Simulation summary

NbS2 in R-3m was studied in r²SCAN+rVV10, where its interband ε_2 at 0.5 eV equals 2.1, its interband ε_2 at 0.75 eV equals 7.0, its interband ε_2 at 1 eV equals 11, its interband ε_2 at 1.25 eV equals 9.6, its interband ε_2 at 1.5 eV equals 9.1 and its interband ε_2 at 2 eV equals 4.5.
Within HSE06 hybrid DFT, α-VO(SO4) in P4/n is found to have a computed VBM–CBM gap of 3.4 eV.
RbMnICl6 in Cm was studied in r²SCAN+U+rVV10, where its m_e* equals 1.30 m₀.
Within r2SCAN meta-GGA, Fe4Ni7Pt in P-1 is found to have a Fe-3d N(E_F) per eV per Fe atom of 0.70, a Ni-3d N(E_F) per eV per Ni atom of 0.60 and a Pt-5d N(E_F) per eV per Pt atom of 0.49.
Y8P3NSe3 in R-3m was studied in r2SCAN meta-GGA, where its ω_p equals 2.92 eV, its rms Fermi velocity ⟨v_F²⟩^(1/2) equals 3.86 ×10⁵ m/s, its ρλ equals 25.2 ×10⁻¹⁶ Ω m², its plasma frequency along the direction where it is lowest equals 2.28 eV, its maximum plasma energy ħω_p equals 3.19 eV and its resistivity–mean free path product along the best axis equals 21.6 ×10⁻¹⁶ Ω m².
Li3MnV(PO4)2F2 in P-1 was studied in HSE06 hybrid DFT, where its computed VBM–CBM gap equals 2.8 eV.
Y3Ag3TeS8 in R-3m was studied in r2SCAN meta-GGA, where its shear modulus G equals 17.2 GPa, its Young's modulus of elasticity equals 47.1 GPa, its Poisson's ratio σ equals 0.37, its mass density equals 4.73 g/cm^3, its K equals 57.4 GPa and its universal elastic anisotropy (A_U) equals 4.2.
ordered BaPt3As0.5P0.5 in R-3m was studied in r2SCAN meta-GGA, where its density of states at the Fermi level with spin-orbit coupling equals 0.43 per eV per atom.
Within r2SCAN meta-GGA, V2RhAu in P4/mmm is found to have an unscreened intraband plasma energy of 4.47 eV, a smallest principal value of unscreened ħω_p of 4.17 eV, a lowest plasmon energy of 11.81 eV, a total solar absorptance of an opaque surface of 38 %, a daylight transmittance of a 10 nm film of 13 % and a width of the hyperbolic frequency range of 0.00 eV.
Within r2SCAN meta-GGA, BaAuSn2Ge in I4mm is found to have a NN Au–Ge separation of 2.58 Å, a NN Au–Sn separation of 2.81 Å and a NN Ba–Sn separation of 3.62 Å.
Within r²SCAN+rVV10, SrAg3Sb2 in C2/m is found to have a Sr-4d N(E_F) per eV per Sr atom of 0.18, an Ag-4d N(E_F) per eV per Ag atom of 0.056, a Sb-5s N(E_F) per eV per Sb atom of 0.032 and a Sb-5p N(E_F) per eV per Sb atom of 0.44.
Within r2SCAN meta-GGA, CmTaO4 in C2/c is found to have a hole effective mass m_h* at 6° from the (001) normal of 11 m₀, a hole mass along the b-axis of 31 m₀ and a m_h at 6° to [100] of 35 m₀.
Within r2SCAN meta-GGA, MoCo10B3 in Fm-3m is found to have a magnetic moment per atom of 0.8 μB per atom.
CsDyCdTe3 in Cmcm was studied in r²SCAN+rVV10, where its NN Cd–Te separation equals 2.79 Å, its NN Dy–Te separation equals 3.11 Å and its NN Cs–Te separation equals 3.81 Å.
Within r2SCAN meta-GGA, Zn4Ga4Al in I4/mmm is found to have a width of the hyperbolic frequency range of 0.00 eV and an average interband dielectric loss factor ε″ over the 800–2500 nm band of 71.
La6Sb5Te in C2/m was studied in r²SCAN+rVV10, where its worst-axis resistivity scaling figure of merit ρ_0 × λ equals 47.4 ×10⁻¹⁶ Ω m².
SrMg2PtZn in I4mm was studied in r2SCAN meta-GGA, where its stiffness matrix element C11 equals 71.9 GPa, its stiffness matrix element C12 equals 35.4 GPa, its stiffness matrix element C13 equals 40.9 GPa, its stiffness matrix element C33 equals 84.0 GPa, its stiffness matrix element C44 equals 25.4 GPa and its stiffness matrix element C66 equals 28.4 GPa.
Within r²SCAN+rVV10, Cs2Np2PuTe6 in C2/m is found to have an ω_p of 0.25 eV, an rms Fermi velocity ⟨v_F²⟩^(1/2) of 1.29 ×10⁵ m/s, a plasma frequency along the direction where it is lowest of 0.03 eV, a maximum plasma energy ħω_p of 0.31 eV, a resistivity–mean free path product along the best axis of 716 ×10⁻¹⁶ Ω m² and a current spin polarization of 100 %.
Within r2SCAN meta-GGA, HoNiAl4 in Cmcm is found to have a stiffness matrix element C44 of 57.6 GPa, a stiffness matrix element C55 of 90.7 GPa and a stiffness matrix element C66 of 74.4 GPa.
Within r2SCAN meta-GGA, Cr2GeN in R-3m is found to have an average Bader volume per Cr atom of 9.6 Å³, an average Bader volume per Ge atom of 18.4 Å³ and an average Bader volume per N atom of 10.1 Å³.
Within r2SCAN meta-GGA, Sc2NbC2 in C2/c is found to have a CIELAB lightness L* of 67, a colour parameter a* of 2, a CIELAB b* (+ yellow, − blue) of 2 and a metric chroma C*_ab of 3.
Within r2SCAN meta-GGA, EuAuAs in P6_3/mmc is found to have an ω_p of 1.41 eV, an rms Fermi velocity ⟨v_F²⟩^(1/2) of 3.71 ×10⁵ m/s, a ρλ of 106 ×10⁻¹⁶ Ω m², a plasma frequency along the direction where it is lowest of 0.65 eV, a maximum plasma energy ħω_p of 1.67 eV and a resistivity–mean free path product along the best axis of 80.1 ×10⁻¹⁶ Ω m².
Hf2Ni2Cu in P4/mbm was studied in r2SCAN meta-GGA, where its ΔE_f equals -0.4 eV/atom.
Hf2TiPd2Al5 in P4/mbm was studied in r2SCAN meta-GGA, where its unscreened intraband plasma energy equals 2.80 eV, its lowest plasmon energy equals 16.80 eV, its LSPR quality factor −ε′/ε″ (λ = 633 nm) equals 0.05, its total solar absorptance of an opaque surface equals 42 %, its daylight transmittance of a 10 nm film equals 23 % and its width of the hyperbolic frequency range equals 0.00 eV.